| formula | space group | system | theory | remark | result | expt. |
|---|---|---|---|---|---|---|
| ScICl | No. 1 | under biaxial strain of -0.75% in the (001) plane | r²SCAN+D3(BJ) | doubtful: the average over energy may be far from the value at the Fermi level itself, and can even change the other way | DOS near EF (about ±0.4 eV) 0.575 states/eV per atom | - |
| Ge6Si5C5 | No. 8 | at 6 gigapascals | WC | - | DOS near EF (about ±0.4 eV) 0.216 states/eV per atom | - |
| LiSmS2 | R-3m | - | HSE06 hybrid DFT | - | DOS near EF (about ±0.4 eV) 0.563 states/eV per atom; spin polarization near the Fermi level 97.83 %; maximum spin magnetic moment on a single atom 5.222 μB | - |
| Sn4PbAs2 | No. 1 | - | DFT (PBEsol) | - | DOS near EF (about ±0.4 eV) 0.276 states/eV per atom | - |
| BiInSb2Te6 | No. 5 | Imm2-ordered, unlike-pair fraction 42% | r2SCAN meta-GGA | - | DOS near EF (about ±0.4 eV) 0.413 states/eV per atom | - |
| SnTiSe4 | No. 112 | at 4.5 gigapascals | r2SCAN meta-GGA | - | DOS near EF (about ±0.4 eV) 0.178 states/eV per atom | - |
| TiCu3Al8 | No. 21 | at 3 gigapascals | r2SCAN meta-GGA | - | DOS near EF (about ±0.4 eV) 0.364 states/eV per atom | - |
| W5AlN6 | P3m1 | - | HSE06 hybrid DFT | - | DOS near EF (about ±0.4 eV) 0.445 states/eV per atom | - |
| CoPtPdCu | No. 99 | parallel spin alignment | LDA (VWN) | - | DOS near EF (about ±0.4 eV) 0.911 states/eV per atom; spin polarization near the Fermi level -45.44 %; maximum spin magnetic moment on a single atom 1.923 μB | - |
| PtSbS | No. 198 | - | MS-PBEl | - | DOS near EF (about ±0.4 eV) 0.413 states/eV per atom | - |
| Sr2Fe2O5 | No. 57 | +1.6% strain along [010], no Poisson relaxation | r2SCAN meta-GGA | - | DOS near EF (about ±0.4 eV) 0.170 states/eV per atom; spin polarization near the Fermi level -67.31 %; maximum spin magnetic moment on a single atom 3.817 μB; energy relative to the unstrained structure 1.745 meV per atom; σ (uniaxial, tension positive) 2.247 GPa | unstrained Sr2Fe2O5 (Pnma): ordered moment 4.5 μB (for Fe, 77 K) |
| ordered VRhAs0.75P0.25 | No. 6 | keeping the Nb4Rh4As3P lattice | r2SCAN meta-GGA | - | DOS near EF (about ±0.4 eV) 0.713 states/eV per atom; spin polarization near the Fermi level 22.18 %; maximum spin magnetic moment on a single atom 1.843 μB | - |
| TiW3S4Se4 | No. 156 | - | optB88-vdW | - | DOS near EF (about ±0.4 eV) 0.150 states/eV per atom | - |
| V3S2Te4 | No. 156 | ferromagnetically ordered | v2-sregTM | - | DOS near EF (about ±0.4 eV) 0.654 states/eV per atom; spin polarization near the Fermi level 1.57 %; maximum spin magnetic moment on a single atom 1.142 μB | - |
| Cd5CrNi2O8 | No. 123 | - | DFT (PBEsol) | - | DOS near EF (about ±0.4 eV) 0.397 states/eV per atom; spin polarization near the Fermi level -20.17 %; polycrystalline shear modulus in the Voigt-Reuss-Hill approximation 38.77 GPa; Hill Young's modulus EH 106.8 GPa; C11 243.8 GPa; C12 156.9 GPa | - |
| ordered Ti0.75Zr0.25S0.75Se1.25 | No. 8 | at 4 gigapascals | OFR2 | doubtful: the average over energy may be far from the value at the Fermi level itself, and can even change the other way | DOS near EF (about ±0.4 eV) 0.277 states/eV per atom | - |